DFT results

- Ag6CoF12 (P-1): r2SCAN+U mean Ag on-site force constant 116 N/m, mean Co on-site force constant 312 N/m, mean F on-site force constant 70 N/m
- La3WO6(BO3) (P6_3): r2SCAN mean La on-site force constant 188 N/m, mean W on-site force constant 662 N/m, mean B on-site force constant 612 N/m, mean O on-site force constant 233 N/m